Calculated properties

The reaction BH3(g) → BH2* + H* (dissociative adsorption) at the two atoms of one dimer (bare Ge and bare Ge) on biaxially strained (−1.5%) clean Ge(001)-(2×1) (lateral cell area of 2.48 nm²) was studied in r2SCAN+rVV10 (remark: this method missed its lab check on barriers; other bonds change too), where its barrier for the reverse reaction equals 0.16 eV.
Within RPBE//r2SCAN+rVV10, the etch step *PtF2 + *F → PtF3(g) (the Pt is an adatom, and takes F from the terrace) on Pt(111) with 3.7 F per nm² on its terrace (1.07 nm² cell) (remark: not checked against measurements; its electronic state is in doubt) is found to have an activation energy of 0.80 eV and a reverse activation energy from the adsorbed products of 1.23 eV.
Within r2SCAN+rVV10, one He atom in carbon-doped oxide (SiCOH) with two CH3 for every three Si (amorphous Si27C18O45H54 model) (most stable site in a single supercell, center 3 Å from the nearest unperturbed host atom, shortest guest–host distance d(He–H) = 3.01 Å, static) (remark: the glass is a bond-switching model) is found to have a harmonic vibrational frequency of the guest's highest mode with the glass atoms frozen of 70 cm^-1.
Within ωB97M-V without VV10//ωB97X-D3(BJ), gaseous SnEt (name: ethyltin) (remark: not checked against measurements) is found to have an α_iso (static, electronic) of 11.8 Å^3.
Within r2SCAN-D4/SMD//B3LYP-D4, Si–O bond scission in aqueous Si(OH)3-OSi(OH)3, a molecular model of SiO2, by H2O with the aid of H2SO4 (explicit solvation by 3 extra waters, 1 molar etchant in preassociated form, associative channel) (remark: this method missed its lab check; the change with temperature is unreliable) is found to have a log10 of the Eyring rate constant per bond (s⁻¹) at 80 °C and 1 M preassociated etchant of 1.1 and a log10 of the Eyring rate constant per bond (s⁻¹) at 160 °C and 1 M preassociated etchant of 1.4.
MoCl5 adsorbed on a full inhibitor layer of butanethiol (bound by BuSH + OH* → C4H9S* + H2O; 3.1 per nm²) on OH-terminated amorphous Ta2O5 (4.7 OH nm⁻²) (slab cell with a surface area of 1.27 nm²) was studied in optB88-vdW//r2SCAN+rVV10 (remark: not checked against measurements; one patch of a glass that a learned potential made; other bonds change too; the slab has a lower form), where its molecular ΔE_ads (negative for binding) equals -1.50 eV.
Within r2SCAN+rVV10, a single Mo atom adsorbed on Mg(0001) (remark: this method missed its lab check on barriers) is found to have a lowest hopping diffusion barrier of 0.019 eV.
N on Ga's site in wurtzite GaN (P63mc) (in its lowest form at each charge) was studied in HSE06 hybrid DFT (remark: a charge isn't stable at this strain; not checked against measurements), where its thermodynamic transition level ε(+2/+1) relative to the valence band maximum under +2% biaxial strain in the (001) plane equals 1.878 eV.
Within r2SCAN+rVV10, tetragonal (P42/nmc) HfO2 with Nd on 6.25% of the cation sites and compensating vacancies on 1.56% of the O sites (clamped to the polar phase's (001) plane at -2% biaxial strain, in its own lowest orientation, one quasi-random Hf30Nd2O63 cell) (remark: not checked against measurements; the tetragonal cell is distorted, and is tetragonal only on average) is found to have a shortest pseudocubic lattice parameter of 4.940 Å, an intermediate axis length of the pseudocubic unit cell of 5.153 Å and a longest edge of the pseudocubic cell of 5.155 Å.
Within r2SCAN meta-GGA, Ge:P (Fd-3m, [P] = 8.1×10²⁰ cm⁻³, 1.85% of Ge sites) (neutral dopants in a periodic supercell, undoped r2SCAN lattice parameters, without SOC, CBM taken at L) (remark: not checked against measurements) is found to have a M_rms·V_cell for dopant scattering of electrons (q = 0.64 Å⁻¹, states 0.25 eV from Ec) of 65 eV Å³.
Within r2SCAN+rVV10, an isolated slab with 6 metal-atom layers built from bulk ferroelectric Pca21 ZrO2 in the (011) orientation (spontaneous polarization along c, positive termination takes up 1 OH⁻ and negative termination 1 H⁺, both per 38 Å²) (remark: not checked against measurements) is found to have a surface energy σ (mean of both faces, relative to the crystal and free H2O at 0 K) of 1.3 J/m^2, an E − E_ref (ref.: bulk monoclinic P21/c with isolated H2O at 0 K) of 562.9 meV per cation and an E(parent bulk) − E(monoclinic P21/c bulk) of 34.8 meV per cation.
The etch step (*Si)2(*SiH)GeH + H(g) → (*Si)(*SiH)GeH2 + *Si• (H• breaking the Ge-Si back bond, from the Ge side) on H-terminated Si0.5Ge0.5(100)-(2×1) surface with one H per dimer atom (site with one Ge atom initially bonded to one H (1.54 Å) and three Si (2.40, 2.41, 2.44 Å), 1.22 nm² surface cell) was studied in r2SCAN+rVV10 (remark: one random arrangement of the alloy), where its new Ge–H bond length in the product equals 1.55 Å.